Computed values

[r2SCAN] Ca19In8N7 (space group No. 225): V_zz(In) = 3.35 ×10²¹ V/m², indium electric field gradient (EFG) asymmetry parameter = 0.00, abs(C_Q) for In = 62.5 MHz, highest zero-field quadrupole resonance frequency of the In nuclei = 10.4 MHz
[r2SCAN] GeRu2SiY (space group No. 107): V_zz(Y) = -9.41 ×10²¹ V/m², yttrium electric field gradient (EFG) asymmetry parameter = 0.00, V_zz(Ru) = 5.49 ×10²¹ V/m², ruthenium electric field gradient (EFG) asymmetry parameter = 0.42, abs(C_Q) for Ru = 61.1 MHz, highest zero-field quadrupole resonance frequency of the Ru nuclei = 17.7 MHz
[r2SCAN] Ga8LaNi4 (space group No. 139): V_zz(La) = 7.28 ×10²¹ V/m², lanthanum electric field gradient (EFG) asymmetry parameter = 0.00, abs(C_Q) for La = 36.3 MHz, highest zero-field quadrupole resonance frequency of the La nuclei = 7.77 MHz, V_zz(Ni) = -2.57 ×10²¹ V/m², nickel electric field gradient (EFG) asymmetry parameter = 0.02
[r2SCAN] Ba2Pd4Sb3Zn (space group No. 115): V_zz(Ba) = 1.76 ×10²¹ V/m², barium electric field gradient (EFG) asymmetry parameter = 0.67, abs(C_Q) for Ba = 10.0 MHz, highest zero-field quadrupole resonance frequency of the Ba nuclei = 5.38 MHz, V_zz(Zn) = 4.30 ×10²¹ V/m², zinc electric field gradient (EFG) asymmetry parameter = 0.00
[r2SCAN] N2PRb (space group No. 15): V_zz(Rb) = 4.30 ×10²¹ V/m², rubidium electric field gradient (EFG) asymmetry parameter = 0.35, abs(C_Q) for Rb = 13.9 MHz, highest zero-field quadrupole resonance frequency of the Rb nuclei = 7.09 MHz, V_zz(P) = -1.16 ×10²¹ V/m², phosphorus electric field gradient (EFG) asymmetry parameter = 0.41
[r²SCAN+rVV10] S3TeTl2 (space group No. 62): V_zz(Tl) = -5.17 ×10²¹ V/m², thallium electric field gradient (EFG) asymmetry parameter = 0.78, V_zz(Te) = -33.0 ×10²¹ V/m², tellurium electric field gradient (EFG) asymmetry parameter = 0.03
[r2SCAN] Ag2F8LuNa (space group No. 97): V_zz(Na) = 0.52 ×10²¹ V/m², sodium electric field gradient (EFG) asymmetry parameter = 0.00, abs(C_Q) for Na = 1.31 MHz, highest zero-field quadrupole resonance frequency of the Na nuclei = 0.657 MHz, V_zz(Ag) = -12.4 ×10²¹ V/m², silver electric field gradient (EFG) asymmetry parameter = 0.01
[r²SCAN+rVV10] Br6K2NaTl (space group No. 14): V_zz(K) = -0.66 ×10²¹ V/m², potassium electric field gradient (EFG) asymmetry parameter = 0.32, abs(C_Q) for K = 0.959 MHz, highest zero-field quadrupole resonance frequency of the K nuclei = 0.488 MHz, V_zz(Na) = 0.194 ×10²¹ V/m², sodium electric field gradient (EFG) asymmetry parameter = 0.48